According to r2SCAN+rVV10, the reaction N-H* + AlH3(NMe3) → N-AlH2(NMe3)* + H2 (first ligand exchange) on β-Si3N4(0001) with 6.0 NH2 and 6.0 NH per nm² (1.50 nm² cell) has a H–H separation in the transition state (bond formed in the reaction) of 1.33 angstrom, a TS bond length of the new Al-N bond of 1.91 angstrom, a TS bond length of the scissile N-H bond of 1.12 angstrom, a TS bond length of the scissile Al-H bond of 2.43 angstrom and a TS imaginary frequency (lower bound) of 352 cm^-1.